DFT results

Calculations on SnSiS4 in C2 with PBEsol yield a me* of 0.62 m_0. With PBEsol, we obtain for In6GaAlN8 in P3m1 a me* of 0.05 m_0. Calculations on MgCd2ZnO4 in P3m1 with PBEsol yield a me* of 0.10 m_0. Calculations on Cu2HgBr4 in I-42m with r2SCAN yield a me* of 0.17 m_0. Calculations on In3AlP2As2 in Pm with PBEsol yield a me* of 0.04 m_0. With PBE+D3(BJ), we obtain for Al2InGa3As6 in P31m (+1.6% biaxial strain in the (0001) plane) a me* of 0.03 m_0. Calculations on Ga2Al3Sb2As3 in Cm with PBE yield a me* of 0.05 m_0. With mBJ, we obtain for InSc2Al3N6 in Amm2 a me* of 0.56 m_0. With PBEsol, we obtain for Mg2Zn3O5 in R3m (-2.25% biaxial strain in the (11-20) plane) a me* of 0.23 m_0. Calculations on ZrTi3O8 in C222 with PBEsol yield a me* of 0.63 m_0. With rev-vdW-DF2, we obtain for SnCdS2 in P-6m2 a me* of 0.20 m_0. Calculations on lead sulfide (PbS) in Cmcm (on the lattice of SnS) with rev-vdW-DF2 yield a me* of 0.20 m_0. In experiments on unstrained PbS (Fm-3m), the electron mass is 0.1 m_e. With PBEsol, we obtain for MgZnAl4Te8 in F-43m a me* of 0.60 m_0. Calculations on GeSi5N8 in I-4 (+1.5% uniaxial strain along [110], other dimensions held) with GFN1-xTB (tight binding) yield a me* of 0.91 m_0. With PBE, we obtain for GaAlAs2 in P3m1 (on the lattice of GaAlP2) a me* of 0.30 m_0. Calculations on titanium orthosilicate (TiSiO4) in P2 with r2SCAN (remark: doubtful) yield a me* of 1.83 m_0. With rSCAN, we obtain for potassium hexabromoselenate (K2SeBr6) in Fm-3m (+1% uniaxial strain along [110], other dimensions held) (remark: doubtful) a me* of 0.36 m_0. With PBE, we obtain for MgZn3Sn2Si2N8 in C2 (-1.2% uniaxial strain along [100]) a me* of 0.19 m_0. Calculations on WMoS3Se in Cm (+3% biaxial strain in the (100) plane) with PBE+D3(BJ) (remark: doubtful: the gap is so narrow that the bands may be inverted) yield a me* of 0.50 m_0. Calculations on Ge4SSe2Te in Pm with MS2 yield a me* of 0.26 m_0. Calculations on Sr2ZrSnO6 in P4/mmm with LDA yield a me* of 0.31 m_0. Calculations on SnSi5C4Ge2 in R3 with mBJ (remark: doubtful) yield a me* of 0.42 m_0. Calculations on LaYLu2O6 in P-3m1 with LDA yield a me* of 0.43 m_0. With PBEsol, we obtain for SnSi2GeSe8 in P2 a me* of 0.43 m_0.